Calculated properties

Crystal & Symmetry & System & Theory & Remark & Result \\
\hline
InGaZnO$_{4}$ in the amorphous phase & - & O atom (neighbours Ga at 1.83 Å (which has 4 O), Ga at 1.85 Å (3 O), Zn at 2.09 Å (5 O); 3.67 Å from the defect) at an O vacancy (charge +1; the missing O was bonded to 1 In and 3 Ga; nearest metals Ga at 2.0 Å, Ga at 2.3 Å, Ga at 2.4 Å, In at 2.5 Å and Ga at 3.7 Å) & r²SCAN & not checked against measurements; a learned potential made the glass; it may ionize in a larger cell; this form is never the stable one in HSE06 & A$_{iso}$(¹⁷O) -53.3 MHz; ¹⁷O HFC tensor principal value of least magnitude -44.9 MHz; principal value of A(¹⁷O) with the second-largest magnitude -45.2 MHz; ¹⁷O hyperfine coupling A$_{zz}$ (largest-magnitude principal value) -70.0 MHz \\
α-quartz SiO2 & P3221 & Ge on Si's site next to a vacancy of O, charge +2, atom: O with 3 Si at 1.77 to 1.82 Å, 1.8 Å from the defect & PBEsol ΔSCF on r²SCAN geometries & such values missed their lab check; an unsure alignment & O 1s BE shift vs. pristine crystal 3.41 eV \\
hydrogen-free silicon oxycarbide glass with 9 atomic percent carbon (simulated as Si$_{42}$C$_{10}$O$_{64}$) & - & one He atom, one amorphous cell, at its Si9O9 ring bottleneck, nearest atom 2.43 Å from the center in the gas-free matrix, minimum penetrant–matrix distance He–O 2.46 Å & rev-vdW-DF2 on r²SCAN+rVV10 geometries & not checked against measurements; the glass is a bond-switching model & activation energy of permeability (peak of the lowest-barrier path across the glass, gas-phase reference) 0.08 eV; bottleneck energy of the easiest diffusion path through the glass, relative to the most stable site 0.14 eV \\
an isolated pair of neutral Zr and Lu atoms & - & lowest electronic state found, spin-unrestricted & scalar-relativistic CCSD(T) & less sure, as one determinant describes the pair poorly; unlike r2SCAN's & 2M_S at R = 2.2 Å 1 \\